Crystal	System	Method	Remark	Result
MeNH2 adsorbed on fluorinated α-Al2O3(0001), with 15.3 bridging F per nm²	0.73 intact molecules per nm²	r²SCAN+rVV10	-	E_def(surface) 0.09 eV; deformation energy of the adsorbate 0.00 eV; interaction energy between the distorted adsorbate and distorted surface -0.37 eV; nonlocal correlation contribution to the adsorption energy (dispersion) -0.15 eV
Hf(OMe)4 adsorbed on α-cristobalite SiO2(101) with 2.4 OSiMe3 and 2.4 OH per nm²	0.61 intact molecules per nm²	r²SCAN+rVV10	one of several forms of this termination	E_def(surface) 0.22 eV; deformation energy of the adsorbate 0.12 eV; interaction energy between the distorted adsorbate and distorted surface -1.29 eV; nonlocal correlation contribution to the adsorption energy (dispersion) -0.62 eV
CH4 adsorption complex on clean Cu(100)	0.99 intact molecules per nm²	r²SCAN+rVV10	-	E_def(surface) 0.00 eV; deformation energy of the adsorbate 0.00 eV; interaction energy between the distorted adsorbate and distorted surface -0.17 eV; nonlocal correlation contribution to the adsorption energy (dispersion) -0.11 eV; change in zero-point energy upon adsorption 0.00 eV; highest harmonic wavenumber of the adsorbate 3134 cm-1
HNMe2 adsorbed on Si(111), with one CH3 on each top Si atom	0.87 intact molecules per nm²	r²SCAN+rVV10	-	E_def(surface) 0.01 eV; deformation energy of the adsorbate 0.00 eV; interaction energy between the distorted adsorbate and distorted surface -0.30 eV; nonlocal correlation contribution to the adsorption energy (dispersion) -0.17 eV
RuCp2 adsorbed on bare Si0.5Ge0.5(100), with buckled dimers (p(2×2))	0.82 intact molecules per nm²	r²SCAN+rVV10	partly dissociated, with a bond stretched by over 18%; one random arrangement of the alloy	E_def(surface) 0.65 eV; deformation energy of the adsorbate 4.32 eV; interaction energy between the distorted adsorbate and distorted surface -6.72 eV; nonlocal correlation contribution to the adsorption energy (dispersion) -0.59 eV
SiMe3(NEt2) adsorbed on amorphous Si3N4 with 4.3 NH2 and 4.3 NH per nm²	0.86 intact molecules per nm²	r²SCAN+rVV10	one small patch, and a learned potential made the glass; the surface is metastable, as it has a lower form	E_def(surface) 0.08 eV; deformation energy of the adsorbate 0.08 eV; interaction energy between the distorted adsorbate and distorted surface -0.95 eV; nonlocal correlation contribution to the adsorption energy (dispersion) -0.55 eV
OH adsorbed on hydroxylated monoclinic HfO2(-111), with 2.3 terminal OH, 2.3 bridging OH and 2.3 H2O per nm²	coverage 0.76 per nm², intact	r²SCAN+rVV10	-	E_def(surface) 0.43 eV; deformation energy of the adsorbate 0.00 eV; interaction energy between the distorted adsorbate and distorted surface -1.90 eV; nonlocal correlation contribution to the adsorption energy (dispersion) -0.13 eV; change in zero-point energy upon adsorption 0.12 eV; highest harmonic wavenumber of the adsorbate 3765 cm-1
MeSH adsorbed on hydroxylated anatase TiO2(001), with 4.7 terminal OH per nm²	0.78 intact molecules per nm²	r²SCAN+rVV10	the real surface's reconstruction is left out	E_def(surface) 0.34 eV; deformation energy of the adsorbate 0.01 eV; interaction energy between the distorted adsorbate and distorted surface -0.95 eV; nonlocal correlation contribution to the adsorption energy (dispersion) -0.24 eV; change in zero-point energy upon adsorption 0.06 eV; highest harmonic wavenumber of the adsorbate 3157 cm-1
SiH2(NMe2)2 adsorbed on a free monolayer of MoS2	0.72 intact molecules per nm²	r²SCAN+rVV10	-	E_def(surface) 0.00 eV; deformation energy of the adsorbate 0.04 eV; interaction energy between the distorted adsorbate and distorted surface -0.50 eV; nonlocal correlation contribution to the adsorption energy (dispersion) -0.36 eV
HBr on the Ge(100)-(2×1):Cl surface, one Cl on every dimer atom	0.78 intact molecules per nm²	r²SCAN+rVV10	-	E_def(surface) 0.00 eV; deformation energy of the adsorbate 0.00 eV; interaction energy between the distorted adsorbate and distorted surface -0.17 eV; nonlocal correlation contribution to the adsorption energy (dispersion) -0.09 eV; change in zero-point energy upon adsorption 0.02 eV; highest harmonic wavenumber of the adsorbate 2603 cm-1
SF6 adsorbed on OH-terminated amorphous InGaZnO4 (6.9 OH nm⁻²)	0.86 intact molecules per nm²	r²SCAN+rVV10	one small patch, and a learned potential made the glass; the surface is metastable, as it has a lower form	E_def(surface) 0.00 eV; deformation energy of the adsorbate 0.01 eV; interaction energy between the distorted adsorbate and distorted surface -0.42 eV; nonlocal correlation contribution to the adsorption energy (dispersion) -0.27 eV
pyridine adsorbed on Ir(111), with a quarter layer of O in fcc hollows (2×2)	0.98 intact molecules per nm²	r²SCAN+rVV10	at best metastable, as a reacted form is lower in r2SCAN+rVV10	E_def(surface) 0.21 eV; deformation energy of the adsorbate 0.03 eV; interaction energy between the distorted adsorbate and distorted surface -1.96 eV; nonlocal correlation contribution to the adsorption energy (dispersion) -0.47 eV
NO adsorption complex on clean Ru(0001)	0.99 intact molecules per nm²	r²SCAN+rVV10	-	E_def(surface) 0.21 eV; deformation energy of the adsorbate 0.24 eV; interaction energy between the distorted adsorbate and distorted surface -3.32 eV; nonlocal correlation contribution to the adsorption energy (dispersion) -0.18 eV; change in zero-point energy upon adsorption 0.06 eV; highest harmonic wavenumber of the adsorbate 1433 cm-1
adsorbed SiF2 on clean TiN(100)	0.86 intact molecules per nm²	r²SCAN+rVV10	-	E_def(surface) 0.35 eV; deformation energy of the adsorbate 0.43 eV; interaction energy between the distorted adsorbate and distorted surface -2.97 eV; nonlocal correlation contribution to the adsorption energy (dispersion) -0.28 eV; change in zero-point energy upon adsorption 0.05 eV; highest harmonic wavenumber of the adsorbate 683 cm-1
MeCHO adsorbed on hydroxylated monoclinic ZrO2(-111), with 4.5 bridging OH per nm²	0.75 intact molecules per nm²	r²SCAN+rVV10	a bond of the surface opens	E_def(surface) 1.62 eV; deformation energy of the adsorbate 1.59 eV; interaction energy between the distorted adsorbate and distorted surface -4.56 eV; nonlocal correlation contribution to the adsorption energy (dispersion) -0.21 eV
thiophene adsorbed on 4H-SiC(0001), with one OH on each top Si atom	1.02 intact molecules per nm²	r²SCAN+rVV10	an idealized termination	E_def(surface) 0.02 eV; deformation energy of the adsorbate 0.00 eV; interaction energy between the distorted adsorbate and distorted surface -0.44 eV; nonlocal correlation contribution to the adsorption energy (dispersion) -0.28 eV
HBr on the clean wurtzite ZnO(10-10) surface	0.75 intact molecules per nm²	r²SCAN+rVV10	at best metastable, as a reacted form is lower in r2SCAN+rVV10	E_def(surface) 0.06 eV; deformation energy of the adsorbate 0.00 eV; interaction energy between the distorted adsorbate and distorted surface -0.70 eV; nonlocal correlation contribution to the adsorption energy (dispersion) -0.16 eV; change in zero-point energy upon adsorption 0.05 eV; highest harmonic wavenumber of the adsorbate 2538 cm-1
HexSH adsorbed on bare Co(0001)	0.68 intact molecules per nm²	r²SCAN+rVV10	at best metastable, as a reacted form is lower in r2SCAN+rVV10	E_def(surface) 0.12 eV; deformation energy of the adsorbate 0.06 eV; interaction energy between the distorted adsorbate and distorted surface -2.00 eV; nonlocal correlation contribution to the adsorption energy (dispersion) -0.65 eV
ZnEt2 adsorbed on fluorinated bixbyite In2O3(111), with 3.4 bridging F per nm²	0.56 intact molecules per nm²	r²SCAN+rVV10	at best metastable, as a reacted form is lower in r2SCAN+rVV10; a bond of the surface opens	E_def(surface) 0.51 eV; deformation energy of the adsorbate 0.74 eV; interaction energy between the distorted adsorbate and distorted surface -2.59 eV; nonlocal correlation contribution to the adsorption energy (dispersion) -0.56 eV
atomic N adsorbed on bare NiSi(010), in the setting Pnma, whose b is the shortest axis	coverage 0.89 per nm²	r²SCAN+rVV10	the thin slab distorts; the surface is metastable, as it has a lower form	E_def(surface) 0.24 eV; interaction energy between the distorted adsorbate and distorted surface -6.19 eV; nonlocal correlation contribution to the adsorption energy (dispersion) -0.12 eV; change in zero-point energy upon adsorption 0.10 eV; highest harmonic wavenumber of the adsorbate 862 cm-1
SiMe3Cl adsorbed on AlN(0001), with NH2 on three in four of the top Al atoms and NH3 on the rest	1.00 intact molecules per nm²	r²SCAN+rVV10	the slab has an unscreened polarization field	E_def(surface) 0.01 eV; deformation energy of the adsorbate 0.01 eV; interaction energy between the distorted adsorbate and distorted surface -0.44 eV; nonlocal correlation contribution to the adsorption energy (dispersion) -0.27 eV
tricarbonyl(1,3-cyclohexadiene)ruthenium adsorbed on bare W(110)	0.88 intact molecules per nm²	r²SCAN+rVV10	at best metastable, as a reacted form is lower in r2SCAN+rVV10	E_def(surface) 0.76 eV; deformation energy of the adsorbate 5.38 eV; interaction energy between the distorted adsorbate and distorted surface -11.91 eV; nonlocal correlation contribution to the adsorption energy (dispersion) -1.14 eV
SiMe2(NMe2)2 adsorbed on bare β-Ga2O3(010)	coverage 0.73 per nm², intact	r²SCAN+rVV10	the surface is metastable, as it has a lower form; at best metastable, as a reacted form is lower in r2SCAN+rVV10	E_def(surface) 0.85 eV; deformation energy of the adsorbate 0.94 eV; interaction energy between the distorted adsorbate and distorted surface -4.52 eV; nonlocal correlation contribution to the adsorption energy (dispersion) -0.72 eV
tricarbonyl(2,3-dimethylbutadiene)ruthenium adsorbed on bare β-Mo2N(001)	0.69 intact molecules per nm²	r²SCAN+rVV10	partly dissociated, with a bond stretched by over 18%; the surface is metastable, as it has a lower form	E_def(surface) 1.24 eV; deformation energy of the adsorbate 7.44 eV; interaction energy between the distorted adsorbate and distorted surface -12.61 eV; nonlocal correlation contribution to the adsorption energy (dispersion) -1.26 eV